With DFT (r2SCAN), we obtain for Cu on Ga's site next to interstitial H in zinc-blende GaAs (F-43m) (charge -1) (remark: such values missed their lab check, which had only other elements; one k-point can split like atoms by about 0.3 eV) a mean initial-state Ga 2p binding energy shift of 3 atoms at 3.8 Å from the defect centre, relative to the pristine crystal of -0.17 eV, a mean initial-state Ga 2p binding energy shift of 4 atoms at 4.0 Å from the defect centre, relative to the pristine crystal of -0.34 eV and a mean initial-state Ga 2p binding energy shift of 3 atoms at 4.3 Å from the defect centre, relative to the pristine crystal of -0.36 eV.